Calculated properties

F outdiffusion at θ-CuAl2(001) (Al termination) (least strongly bound atom of the F adlayer (5.5 nm⁻², 4 per cell), from its lowest-energy site within 2.15 Å below the surface to its lowest-energy adsorption site, other adatoms remaining on the surface) was studied in rev-vdW-DF2 + harmonic transition-state theory (remark: not checked against measurements; the saddle leads to a state with another adatom moved), where its log₁₀ k (T = 200 °C, k in s⁻¹) equals 6.6, its log₁₀ k (T = 300 °C, k in s⁻¹) equals 7.8 and its log₁₀ k (T = 400 °C, k in s⁻¹) equals 8.6.